DFT results

- RbTbO2 (rubidium terbium oxide) (R-3m): DFT (r2SCAN) V/N 17 Å3/atom
- Sr2RhSnO6 (strontium rhodium tin oxide) (P2_1/c): DFT (r2SCAN) average Sr Bader charge 1.63 e, average Rh Bader charge 1.65 e, average Sn Bader charge 2.56 e, average O Bader charge -1.24 e
- ordered SrZr0.25Ti0.75O3 (Pmmm): hybrid DFT (HSE06) calculated band gap with SOC 3.54 eV
- AlOCl (Pmmn): r²SCAN+rVV10 a-axis electron effective mass 0.35 m₀, effective electron mass in the c direction 0.41 m₀, electron effective mass along b 0.46 m₀
- RbBrO3 (R3m): DFT (r2SCAN) energy above the convex hull 134 meV/atom, cohesive energy 2.80 eV atom⁻¹, theoretical density 3.94 g/cm3
- MnWO3 (manganese tungsten oxide) (R-3): r²SCAN+U average Mn Bader charge 1.54 e, average W Bader charge 2.45 e, average O Bader charge -1.33 e
- MgInTiCl6 (magnesium indium titanium chloride) (Cc): r²SCAN+U+rVV10 conduction-band effective mass 8.90 m₀
- ScHf4In intermetallic (Cmmm): DFT (r2SCAN) DOS(EF) 0.83 per eV per atom
- La3AmZr4O14 (R-3m): DFT (r2SCAN) mh* (ab plane) 30 m₀, hole effective mass along c 11 m₀
- LiNbO3 (C2/c): hybrid DFT (HSE06) calculated smallest direct gap 5.23 eV, calculated band gap with SOC 5.17 eV [experimental value: LiNbO3 (R3c): smallest direct gap = 4.0 eV (single crystal, 298 K, direct transition), band gap = 4.0 eV (approximate value)]
- Cs2Zn3GeP4 (C222): r²SCAN with spin–orbit coupling spin-splitting energy ΔE (VB) 0.00 meV, spin-orbit-induced spin splitting in the conduction band 0.00 meV
- Ba(OH)Br·2H2O (P4/nmm): r²SCAN+rVV10 Br quadrupolar coupling constant CQ (absolute value) 25.6 MHz, position of the highest-frequency peak in the bromine NQR spectrum 12.8 MHz
- La5IrGa2 intermetallic (Pbam): DFT (r2SCAN) second-order elastic constant C44 26.9 GPa, second-order elastic constant C55 23.1 GPa, second-order elastic constant C66 18.0 GPa
- Rb2SrCdBi2 (Pmc21): r²SCAN+rVV10 average Rb Bader charge 0.68 e, average Sr Bader charge 1.39 e, average Cd Bader charge 0.06 e, average Bi Bader charge -1.41 e
- ZnPu2F8 (zinc plutonium fluoride) (C2/m): DFT (r2SCAN) electron DOS effective mass 27 m₀, electron effective density of states (Nc) at 300 K 3.5e+21 cm^-3, energy of the next same-spin conduction band above the lowest conduction band 0.03 eV, mh* (DOS) 31 m₀, NV (300 K) 4.2e+21 cm^-3, E(VB) − E(VB−1) in the spin channel of the valence-band maximum 0.26 eV
- wolframite-type ScTaO4: DFT (r2SCAN) second-order elastic constant C44 76.2 GPa, second-order elastic constant C55 103 GPa, second-order elastic constant C66 80.2 GPa, second-order elastic constant C15 4.2 GPa, second-order elastic constant C25 -19.8 GPa, second-order elastic constant C35 21.2 GPa
- Sc2HfFe9 intermetallic (R-3m): DFT (r2SCAN) (remark: metallic, and in good metals electrons carry most of the heat) B/G ratio 1.80, P-wave velocity VP 5.57 km/s, transverse elastic wave velocity vt 3.15 km/s, mean acoustic wave velocity 3.50 km/s, ΘD 432 K, minimum lattice thermal conductivity κ_min 1.1 W m⁻¹ K⁻¹
- NaCaUCl6 (P-31c): r²SCAN+U electron DOS effective mass 3.4 m₀, electron effective density of states (Nc) at 300 K 1.6e+20 cm^-3, energy of the next same-spin conduction band above the lowest conduction band 0.00 eV, exchange splitting between the conduction band minima of the two spin channels 0.44 eV, mh* (DOS) 36 m₀, NV (300 K) 5.5e+21 cm^-3
- Ca2Ag3InGe4 (P-4m2): DFT (r2SCAN) Vzz at the Ca nucleus 1.24 ×10²¹ V/m², Ca-site field-gradient asymmetry parameter 0.29, Ca quadrupolar coupling constant CQ (absolute value) 1.22 MHz, position of the highest-frequency peak in the calcium NQR spectrum 0.260 MHz, Vzz at the In nucleus -4.28 ×10²¹ V/m², In-site field-gradient asymmetry parameter 0.00
- Hf2CuGa3 intermetallic (Cm): DFT (r2SCAN) mean interband ε″ (800–2500 nm) 31
- NbMoNi6 intermetallic (Pmm2): DFT (r2SCAN) bare plasma frequency ωpl 3.20 eV, root-mean-square Fermi velocity 2.63 ×10⁵ m/s, bulk resistivity × electron mean free path 14.2 ×10⁻¹⁶ Ω m², lowest Drude plasma frequency 2.16 eV, max. plasma freq. 4.36 eV, resistivity–mean free path product along the best axis 7.75 ×10⁻¹⁶ Ω m²
- Na2In2Se3S (C2): r²SCAN+rVV10 shifted to the HSE06 gap refractive index n at 16° from [100] (λ = 589 nm) 2.33, refractive index n along [010] at λ = 589 nm 2.39, n(589 nm) at 17° from c 2.40
- Na3Mn2TaS6 (sodium manganese tantalum sulfide) (C2/m): DFT (r2SCAN) hole effective mass mh* at 6° from the (100) normal 0.78 m₀, hole effective mass along the b axis 1.0 m₀, valence-band hole effective mass at an angle of 6° to c 2.2 m₀
- La4Ni3Ru intermetallic (Pmm2): DFT (r2SCAN) second-order elastic constant C44 24.5 GPa, second-order elastic constant C55 11.6 GPa, second-order elastic constant C66 6.8 GPa